With HSE06+D3, we obtain for PbSb2Te4 (space group R-3m, rhombohedral) a calculated energy band gap of 0.41 eV.